Calculated properties

According to PBEsol on HSE06 geometries, interstitial H (charge -1; 4.0 Å into the amorphous SiO2 from the interface at the N face (000-1) of GaN; nearest its centre are H at 0.0 Å, Ga at 1.5 Å and O at 2.6 Å) in a stack of SiO2 on the polar faces of GaN (remark: atoms' shifts narrowly missed their lab check; one small model of the interface; atoms move off their sites) has an initial-state Ga 2p binding energy shift due to the defect, for a single atom 1.5 Å from the defect centre of -1.08 eV and a defect-induced chemical shift of the oxygen 1s binding energy (initial state, one atom, lower-valued of 2 environments at 3.0 Å from the defect centre) of -0.84 eV.